Computed values

Crystal	Symmetry	System	Method	Remark	Result	experiment
magnetite (iron(II,III) oxide)	-	-	r2SCAN	-	DOS within ~0.4 eV of EF 0.522 states/eV per atom; electron spin polarization in an energy window around EF -66.04 %; largest atomic spin magnetic moment 3.822 μ_B	ordered moment 3.82 μB (for Fe, A site, polarized neutron diffraction)
Hf2MnAu9	P4/mmm	-	PBEsol	doubtful	DOS within ~0.4 eV of EF 0.819 states/eV per atom	-
triclinic C12H12Cl4AgN2	P-1	in the C12H12Cl4CuN2 lattice	N12	doubtful: a missing or small moment may come from starting with too little spin, or none	DOS within ~0.4 eV of EF 0.086 states/eV per atom	-
Hf2ZrCo4Ge2Si2	Immm	-	r²SCAN+rVV10	-	DOS within ~0.4 eV of EF 0.597 states/eV per atom	-
K2VBr6	Fm-3m	spins alternating (111) planes	r2SCAN	-	DOS within ~0.4 eV of EF 0.379 states/eV per atom; largest atomic spin magnetic moment 1.167 μ_B	-
Ti12CO3N2	Cmm2	at 10 GPa	r²SCAN+rVV10	-	DOS within ~0.4 eV of EF 0.481 states/eV per atom	-
triclinic C18H12CuS12	P-1	(010) plane strained biaxially by +0.75%	r²SCAN+D3(BJ)	-	DOS within ~0.4 eV of EF 0.135 states/eV per atom; total energy per atom referenced to zero strain 0.154 meV/atom; mean in-plane stress σ∥ (positive = tensile) 0.294 GPa	-
SnCd5Se3TeS2	Cm	-	r2SCAN	-	DOS within ~0.4 eV of EF 0.065 states/eV per atom	-
triclinic C24H12Cl4N4O2S8	P-1	-	LDA	-	DOS within ~0.4 eV of EF 0.075 states/eV per atom	-
monoclinic PdSn3P4	Pc	-	MS2	-	DOS within ~0.4 eV of EF 0.261 states/eV per atom	-
UCo2Ge2	P4/mmm	-	LDA	-	DOS within ~0.4 eV of EF 1.795 states/eV per atom; electron spin polarization in an energy window around EF 6.44 %; largest atomic spin magnetic moment 1.320 μ_B	-
tetragonal Pt4CoNi	P4/nmm	[110], [001] shear strain component = +1.5%	r2SCAN	-	DOS within ~0.4 eV of EF 0.850 states/eV per atom; electron spin polarization in an energy window around EF -47.58 %; largest atomic spin magnetic moment 2.193 μ_B	-